Computed values

With HSE06, intrinsic part, bands filled at 300 K, we obtain for α-Ta2C a HSE06 SHC of -1392 ħ/e S/cm and a collinear spin Hall conductivity from HSE06 with spins parallel to the spin current of 99 ħ/e S/cm. With HSE06, intrinsic part, bands filled at 300 K, we obtain for rhombohedral SrSn2Bi2 (R-3m, no. 166) a HSE06 SHC of 128 ħ/e S/cm and a collinear spin Hall conductivity from HSE06 with spins parallel to the spin current of 76 ħ/e S/cm. With HSE06, intrinsic part, bands filled at 300 K, we obtain for trigonal Bi6PoTe2 (P-3m1, no. 164) a HSE06 SHC of 891 ħ/e S/cm and a collinear spin Hall conductivity from HSE06 with spins parallel to the spin current of 108 ħ/e S/cm. Calculations on MgIr2Sn2 (P-3m1) with HSE06, intrinsic part, bands filled at 300 K yield a HSE06 SHC of 448 ħ/e S/cm and a collinear spin Hall conductivity from HSE06 with spins parallel to the spin current of 62 ħ/e S/cm. With HSE06, intrinsic part, bands filled at 300 K, we obtain for orthorhombic Ta4CoSi (Cmmm, no. 65) a HSE06 SHC of -893 ħ/e S/cm and a collinear spin Hall conductivity from HSE06 with spins parallel to the spin current of 215 ħ/e S/cm. Calculations on rhombohedral Bi4PtTe3 (R3m, no. 160) with HSE06, intrinsic part, bands filled at 300 K yield a HSE06 SHC of 232 ħ/e S/cm and a collinear spin Hall conductivity from HSE06 with spins parallel to the spin current of 25 ħ/e S/cm.